Calculated properties

Formula; Symmetry; Case; Theory; Result
WMoSe2Te2; P3m1; -; rev-vdW-DF2; calculated band gap 0.51 eV
Zn2SeTe; P3m1; +2% biaxial strain in the (10-10) plane; PET-OMAD-S (machine-learned potential); "energy relative to the unstrained cell 6.232 meV/atom; mean in-plane stress, positive in tension 1.952 GPa"